a photodiode's simulation (drift-diffusion, with HSE06's gap and AMSET on r2SCAN's bands) run on CaBi2Se4 (R-3m) finished: photodiode 3 dB bandwidth = 2.42 GHz, product of 3 dB bandwidth and QE = 2.42 GHz, photodiode saturation current density = 353.4 A/cm², photodiode quantum efficiency (QE) at 355 nm = 100 %
r2SCAN run on Cd3Te2S (Cc), (010) slab finished: E_surf = 0.31 J m⁻²
phonons alone in r2SCAN, at 300 K run on Ca2Cu7Al3 (P2/m) finished: electron MFP at 300 K from r²SCAN = 10.2 nm
rev-vdW-DF2 run on NdCF (C2/m) (remark: 4f moments left out) finished: net magnetization = 0.00 Bohr magnetons per atom